Calculated properties

Q: What does rSCAN give for the (10-10) surface of Pt2Al3 [P-3m1] (14.6 Å film) (remark: doubtful: it includes the strain energy of another functional's geometry)?
A: The surface energy is 2.00 J/m².

Task: estimate the PBEsol result for a (010) slab of monoclinic CoGe [C2/m] (9.3 Å film).
Answer: surface energy 1.84 J/m²

Q: What does SevenNet-0 (machine-learned potential) give for the (110) surface of VFeCoSi [F-43m] (8.0 Å film)?
A: The surface energy is 1.64 J/m².

Task: estimate the LDA result for a (010) slab of ordered ZnS0.75Se0.25 [Cm] (9.8 Å film) (remark: doubtful: it includes the strain energy of another functional's geometry).
Answer: surface energy 0.66 J/m²

Task: estimate the PBEsol result for a (100) slab of FeLaGe3 [I4mm] (8.6 Å film).
Answer: surface energy 1.27 J/m²

Task: estimate the PBE result for a (11-20) slab of ZnSiN2 [R3m] (7.7 Å film) (remark: doubtful: it includes the strain energy of another functional's geometry).
Answer: surface energy 0.99 J/m²

Q: What does MACE-MPA-0 (machine-learned potential) give for a (110) slab of KCsO [F-43m] (7.0 Å film)?
A: The surface energy is 0.18 J/m².

Q: What does PBEsol give for the (110) surface of AgCuNiSn [F-43m] (6.5 Å film)?
A: The surface energy is 1.14 J/m².

Task: estimate the PBE result for the (10-10) surface of NbC [P63/mmc] (8.1 Å film).
Answer: surface energy 2.48 J/m²
Experimentally, NbC (Fm-3m) has a mean surface energy of 2.35 J/m².

Task: estimate the MACE-MPA-0 (machine-learned potential) result for a (100) slab of Zn2MnCa [P4/nmm] (4.0 Å film).
Answer: surface energy 0.74 J/m²

Q: What does PBE give for a (110) slab of ordered Ge0.5Si0.5O2 [I4_1md] (4.4 Å film)?
A: The surface energy is 0.76 J/m².

Q: What does PBE+U give for a (100) slab of Cu3InO2 [P2] (13.7 Å film) (remark: doubtful: it includes the strain energy of another functional's geometry)?
A: The surface energy is 0.49 J/m².

Task: estimate the PBE result for a (10-10) slab of wurtzite CdTe [P6_3mc] (8.1 Å film).
Answer: surface energy 0.17 J/m²

Task: estimate the r2SCAN+SOC result for a (11-20) slab of AlGaIn2P4 [P3m1] (4.0 Å film) (remark: doubtful: it includes the strain energy of another functional's geometry).
Answer: surface energy 0.58 J/m²

Q: What does r2SCAN give for a (11-20) slab of LuLaCO [R3m] (7.1 Å film) (remark: doubtful: it includes the strain energy of another functional's geometry)?
A: The surface energy is 1.35 J/m².

Task: estimate the LDA result for the (001) surface of ReSTe [F-43m] (10.0 Å film) (remark: doubtful: it includes the strain energy of another functional's geometry).
Answer: surface energy 0.83 J/m²

Task: estimate the PBE result for a (001) slab of NbTaSc2O8 [Immm] (10.3 Å film) (remark: doubtful: it includes the strain energy of another functional's geometry).
Answer: surface energy 0.46 J/m²

Q: What does PBEsol give for the (010) surface of W2Mo3 [Fmmm] (4.4 Å film)?
A: The surface energy is 3.17 J/m².

Task: estimate the LDA result for the (110) surface of Li2ZnGe [F-43m] (4.3 Å film) (remark: doubtful: it includes the strain energy of another functional's geometry).
Answer: surface energy 0.88 J/m²

Q: What does PBE give for a (110) slab of RhVHf2 [P4/mmm] (6.8 Å film) (remark: doubtful: it includes the strain energy of another functional's geometry)?
A: The surface energy is 2.10 J/m².

Task: estimate the PBE result for a (010) slab of Bi2Sb2Se3Te3 [Cm] (4.2 Å film).
Answer: surface energy 0.15 J/m²

Q: What does SevenNet-0 (machine-learned potential) give for a (11-20) slab of ordered Mg0.5Zn0.5Te [R3m] (8.8 Å film)?
A: The surface energy is 0.25 J/m².

Task: estimate the PBEsol result for a (110) slab of AlPdHf [F-43m] (8.7 Å film).
Answer: surface energy 1.69 J/m²

Q: What does PET-OMat-S (machine-learned potential) give for a (010) slab of Al2GaIn2P5 [Cm] (4.0 Å film)?
A: The surface energy is 0.57 J/m².